- Eu3O2S in P-3m1: MACE-MPA-0 (machine-learned potential) K0 76 GPa
- Nb2C in P-3m1, at 6 GPa: DFT (PBEsol) theoretical bandgap 0.0 eV; vs lab value: NbC0.5 (alloy, orthorhombic) at ambient pressure: band gap = 0 eV (a metal, no gap)
- CdI2, 2D form, biaxial strain ε∥ = -2%: r2SCAN meta-GGA E_vac − E_VBM 6.5 eV
- W2SSeTe2 in P3m1, at 2 GPa: DFT-LDA conduction-band effective mass 0.41 m0